## hexagonal GaTe, F incorporated on the Te sublattice
r2SCAN+rVV10 with HSE06 band edges results
(+/0) defect level above the top of the valence band: 0.09 eV
donor ionization energy (+/0): 0.81 eV
acceptor ionization energy (0/-): 0.17 eV
(0/-) defect level below the bottom of the conduction band: 0.72 eV

## triclinic MoPr2B2O9 [P-1], interstitial H atom
HSE06 results
remark: further charges may be stable; 4f levels left out
(+/0) defect level above the top of the valence band: 3.82 eV
donor ionization energy (+/0): 0.91 eV
acceptor ionization energy (0/-): 4.12 eV
(0/-) defect level below the bottom of the conduction band: 0.61 eV

## monoclinic Ba3Si4P6 [P21/m], Se incorporated on the P sublattice, on the 2e position, fractional coordinates 0.1, 0.25, 0.41
HSE06 results
(+/0) defect level above the top of the valence band: 1.08 eV
donor ionization energy (+/0): 0.00 eV

## beta-Ga2O3 [C2/m], defect pair of Li incorporated on the Ga sublattice and C incorporated on the O sublattice
HSE06 results
remark: C_O–Li_Ga(+4) has rearranged away from the named sites
(4+/2+) defect level above the top of the valence band: 2.75 eV
(4+/2+) defect level below the bottom of the conduction band: 1.43 eV

## zeta-Nb2O5, C incorporated on the O sublattice, 8f site at (0.11, 0.45, 0.97)
DD-RSH-CAM results
remark: further charges may be stable
(4+/+) defect level above the top of the valence band: 3.84 eV
(4+/+) defect level below the bottom of the conduction band: 1.07 eV
(+/2-) defect level above the top of the valence band: 3.95 eV
(+/2-) defect level below the bottom of the conduction band: 0.95 eV

## Mg3Se2S [Cc], F on S's site
DD-RSH-CAM results
(+/0) defect level above the top of the valence band: 3.79 eV
donor ionization energy (+/0): 1.01 eV
acceptor ionization energy (0/-): 4.13 eV
(0/-) defect level below the bottom of the conduction band: 0.67 eV

## Cu2SiS3 [Cmc21], Si on Cu's site
HSE06 results
(3+/+) defect level above the top of the valence band: 0.18 eV
(3+/+) defect level below the bottom of the conduction band: 2.28 eV
(+/-) defect level above the top of the valence band: 1.47 eV
(+/-) defect level below the bottom of the conduction band: 0.99 eV

## Pb3GeO5 [P21], interstitial O
HSE06 results
remark: further charges may be stable
(2+/0) defect level above the top of the valence band: 0.76 eV
(2+/0) defect level below the bottom of the conduction band: 2.54 eV
(0/2-) defect level above the top of the valence band: 1.52 eV
(0/2-) defect level below the bottom of the conduction band: 1.79 eV

## monoclinic MgCu2SiSeS3 [Cm], Mg monovacancy
DD-RSH-CAM results
acceptor ionization energy (0/-): 1.22 eV
(0/-) defect level below the bottom of the conduction band: 2.15 eV
(-/2-) defect level above the top of the valence band: 1.41 eV
(-/2-) defect level below the bottom of the conduction band: 1.95 eV

## 2H-MoS2 [P63/mmc], defect pair of Nb incorporated on the Mo sublattice and Cl incorporated on the S sublattice
r²SCAN results
acceptor ionization energy (0/-): 1.11 eV

## cubic BeCd3Te4 [P-43m], Te monovacancy
DD-RSH-CAM results
(2+/0) defect level above the top of the valence band: 0.89 eV
(2+/0) defect level below the bottom of the conduction band: 1.56 eV
(0/2-) defect level above the top of the valence band: 2.09 eV
(0/2-) defect level below the bottom of the conduction band: 0.37 eV

## tetragonal SnCd2GeP4 [I-4], P monovacancy
DD-RSH-CAM results
(+/0) defect level above the top of the valence band: 0.64 eV
donor ionization energy (+/0): 0.78 eV
acceptor ionization energy (0/-): 0.90 eV
(0/-) defect level below the bottom of the conduction band: 0.53 eV

## tetragonal CdMg4S5 [I-4m2], S monovacancy, 4f site at (0, 0.5, 0.05)
DD-RSH-CAM results
(2+/0) defect level above the top of the valence band: 2.49 eV
(2+/0) defect level below the bottom of the conduction band: 2.24 eV
acceptor ionization energy (0/-): 4.54 eV
(0/-) defect level below the bottom of the conduction band: 0.19 eV

## CaIn2O4 [Fd-3m], interstitial H
HSE06 results
(+/0) defect level above the top of the valence band: 3.51 eV
donor ionization energy (+/0): 0.05 eV

## monoclinic Cd3Se2S [Cc], N incorporated on the S sublattice
r2SCAN+rVV10 with HSE06 band edges results
acceptor ionization energy (0/-): 0.20 eV
(0/-) defect level below the bottom of the conduction band: 1.49 eV

## Sr3Sc4O9 [R3], O vacancy, site 9b at 0.01 0.57 0.03
HSE06 results
remark: The perfect crystal gains by a distortion that a defect or a carrier set off in another calculation, so it is probably unstable at 0 K, and these numbers are for the undistorted form
(2+/+) defect level above the top of the valence band: 3.69 eV
(2+/+) defect level below the bottom of the conduction band: 1.38 eV
(+/0) defect level above the top of the valence band: 4.09 eV
donor ionization energy (+/0): 0.98 eV
acceptor ionization energy (0/-): 4.69 eV
(0/-) defect level below the bottom of the conduction band: 0.38 eV